First-principles data

We ran DFT (r2SCAN) on Sc at the Σ5 (001) twist grain boundary in bcc Mo (substituting for Mo 1.7 Å from the boundary plane, one solute atom per 0.99 nm²) (remark: this method missed its lab check) and found that its segregation energy relative to a substitutional site in bulk Mo (negative = favorable segregation) is -0.21 eV.